Calculated properties

rhombohedral TiK2RbCl6 (No. 148)
functional: DFT (PBEsol)
volume: 30.2 Å³/atom

cubic CuV4Te8 (No. 216)
functional: PET-OMat-S (machine-learned potential)
volume: 25.3 Å³/atom

orthorhombic HgCd2S2Se (No. 36)
functional: HSE06 hybrid DFT
volume: 26.8 Å³/atom

AgCuSb (P4/nmm)
functional: PET-OMat-S (machine-learned potential)
volume: 19.1 Å³/atom

tetragonal SnRh8 (No. 139)
functional: DFT (PBEsol)
volume: 14.1 Å³/atom

NiCuAl3 (R3m)
functional: r2SCAN meta-GGA
volume: 13.4 Å³/atom

CaNb2Pt2 (Fmmm)
functional: PET-OMAD-S (machine-learned potential)
remark: doubtful: it relaxed to a cell whose proportions differ from the given one's by over 8%
volume: 19.7 Å³/atom

cubic SnCuSb (No. 216)
functional: r2SCAN+SOC
volume: 23.0 Å³/atom

monoclinic Au2Ag6Li3 (No. 12)
functional: DFT (PBEsol)
volume: 15.9 Å³/atom

orthorhombic Cd2Zn2SSeTe2 (No. 38)
functional: SevenNet-l3i5 (machine-learned potential)
volume: 28.6 Å³/atom

Ag6SnSO8 (I41/amd)
functional: r2SCAN meta-GGA
volume: 14.5 Å³/atom

triclinic Cu8Pt6CoFe (No. 2)
functional: DFT (PBEsol)
volume: 12.9 Å³/atom